Calculated properties

| Compound | Symmetry | Case | Method | Result | experiment |
|---|---|---|---|---|---|
| H2 S2 Sr1 | R-3m | - | DFT (r2SCAN) | computed band gap 4.0 eV | - |
| In1 K1 O2 | I-42d | - | DFT (r2SCAN) | static dielectric constant 9 | - |
| Be1 Br1 Cl1 | Pmm2 | - | r2SCAN, of the electrons alone, at long wavelengths | birefringence 0.112; refractive index 1.765 | - |
| Li3 O2 P1 S2 | P2_1/c | gap: G0W0, wavelength: 237, thickness: 500 | r2SCAN+rVV10 with independent particles and G0W0's gap, at 237 nm | refractive index at 237 nm, if that lies below the direct gap 2.06; birefringence at 237 nm, if that lies below the direct gap 0.223 | - |
| B6 Cs1 O12 Sb1 | R3 | - | r2SCAN+rVV10 | net magnetic moment 0.0 μB/atom | - |
| Bi1 Br6 Cs2 Ga1 | Fm-3m | - | r2SCAN+rVV10 | mean electron effective mass 0.27 m_e | - |
| Co1 H4 Th1 | P2_1/m | - | DFT (r2SCAN) | formation energy -0.4 eV/atom | - |
| Al3 Be2 Ru1 Th3 | P-62m | - | DFT (r2SCAN) | formation energy -0.4 eV/atom | - |
| C2 Mo1 Nb1 | P6_3/mmc | - | DFT (r2SCAN) | formation energy -0.3 eV/atom | - |
| ThGeP2N6 | P1 | - | DFT (r2SCAN) | formation energy -0.8 eV/atom | - |
| LiBaPO4 | P31c | - | at 0 K, r2SCAN | largest clamped Pockels coefficient r 2.27 pm/V; clamped n³r in the best direction 10.3 pm/V; largest clamped n³r over the permittivity along the field 1.18 pm/V | - |
| Bi1 K1 Mg1 | P4/nmm | - | DFT (r2SCAN) | density 4.50 g/cm³; energy above competing phases -148 meV/atom; cohesive energy 2.24 eV/atom | - |
| ω-zirconium | - | - | DFT (r2SCAN) | computed band gap 0.0 eV | band gap = 0 eV (ω, a metal, no gap) |
| F1 H1 Na1 Rb1 | P4/nmm | - | r2SCAN+rVV10 | computed band gap 4.2 eV | - |
| Ga2 Mg2 Zn1 | I4/mmm | - | r2SCAN, for the best-conducting or the mean polarisation | energy of the lowest plasmon for the best-conducting or the mean polarisation 12.92 eV | - |
| Ti2O3(OH)2·2H2O | C2/m | - | the Bethe-Salpeter equation (on r2SCAN's bands) | binding energy of the lowest singlet exciton by the Bethe-Salpeter equation 1.269 eV; height of the first bright exciton above the lowest singlet 191 meV; separation of the lowest singlet from the first that isn't dark 0.000 meV; total oscillator strength of the first bright exciton 3.10 per nm³; best-polarised oscillator strength of the first bright exciton 9.3 per nm³; height of the lowest singlet exciton above the lowest triplet 28.0 meV | - |
| thenardite (Na2SO4) | Fddd | - | DFT (r2SCAN) | net magnetic moment 0.0 μB/atom | - |
| AgI | F-43m | - | r2SCAN+D4 | mean electron effective mass 0.22 m_e | AgI (phase not stated): electron mass = 0.53 m_e (weighted average over directions) |
| Br5 In2 Rb1 Tl2 | P2 | - | hybrid DFT (HSE06) | computed band gap 2.6 eV | - |
| Ba2 Cu1 O4 Sc1 | P4/mmm | - | DFT (r2SCAN) | electronic permittivity 4.44; lowest optical vibration 79 cm⁻¹; highest vibration at Γ, with the longitudinal shift 728 cm⁻¹ | - |
| Bi1 F4 K1 | R-3m | - | DFT (r2SCAN) | net magnetic moment 0.0 μB/atom | - |
| Cs1 Ga2 I7 | C2 | - | r2SCAN+rVV10 | formation energy -0.8 eV/atom | - |
| Cs2Na3(CN2)2(N3) | Cm | - | DFT (PBEsol) | net magnetic moment 0.0 μB/atom | - |
| Ni5Te4 | Pmm2 | wavelength: 633, thickness: 10 | DFT (r2SCAN) | yellowness b* 12; chroma C* 12; share of sunlight that a flat surface absorbs 44 %; transmittance of daylight through a film 10 nm thick 40 %; width of the hyperbolic range of photon energy 0.00 eV; contrast of the reflectance between polarisations at 633 nm 12 points | - |